Task: estimate the optB88-vdW//rev-vdW-DF2 result for the reaction Co(CO)3(NO)(g) + 5/2 H2(g) → Co(s) + 3 CO(g) + NH3(g) + H2O(g) (remark: this method missed its lab check, putting depositions too far uphill).
Answer: E_elec(products) − E_elec(reactants) -0.34 eV, Gibbs free energy change at 200 °C for gaseous reactants and products each at 1 bar -1.22 eV, Gibbs free energy change at 300 °C for gaseous reactants and products each at 1 bar -1.46 eV and Gibbs free energy change at 400 °C for gaseous reactants and products each at 1 bar -1.70 eV

Task: estimate the rev-vdW-DF2 result for CH3CHCHN(CH3)CH3(ads) on NiSi(111) with Ni/Si termination (remark: this method missed its lab check on binding energies).
Answer: G_ads (harmonic), 10 Pa, 200 °C -0.46 eV, G_ads (harmonic), 10 Pa, 300 °C -0.14 eV and G_ads (harmonic), 10 Pa, 400 °C 0.18 eV